DFT results

Compound	Symmetry	System	Functional	Result
Ba2Ge4Ni5(100) surface	C2/m	5.4 Å film	PBEsol	avg. NN distance rNN 2.458 Å; film thickness (nucleus to nucleus) 3.710 Å; minimum interatomic distance 2.299 Å
SSe4Sn3Te	-	two-dimensional crystal	r²SCAN	avg. NN distance rNN 2.697 Å; thickness between the outermost atoms 3.474 Å; cell parameter a 3.868 Å; unit cell dimension b 19.99 Å; average distance from S to its 3 nearest neighbors 2.628 Å; average distance from Te to its 3 nearest neighbors 2.891 Å